First-principles data

When CaGdCuO4 in I4mm is calculated with DFT (PBEsol), the calculated energy gap is 0.0 eV. When tetragonal InGa2P3 in I-4m2 (uniaxial [100] strain of -3.6%, laterally clamped) is calculated with HSE06@PBE, the calculated energy gap is 1.9 eV. We ran GW (G0W0 from PBE) on cubic SrF2 in Fm-3m and found that its calculated energy gap is 10.3 eV. When theta-aluminum oxide (-3% (001) biaxial strain) is calculated with HSE06@PBE, the calculated energy gap is 6.8 eV. Measurements on unstrained Al2O3 (θ, C2/m) find a band gap of 7.4 eV. When Hf2VWMn4 in R-3m is calculated with DFT-LDA, the calculated energy gap is 0.0 eV. We ran GW (G0W0 from PBE) on trigonal CuSbPCl in P3m1 and found that its calculated energy gap is 0.6 eV. When orthorhombic boron nitride in Fmm2 is calculated with DFT (PBE), the calculated energy gap is 3.5 eV. Measurements on BN (phase not stated) find a band gap of 6.4 eV (300 K, indirect). We ran HSE06@PBE on monoclinic zinc tungstate (uniaxial [100] strain of +1.5%, laterally clamped) and found that its calculated energy gap is 4.7 eV.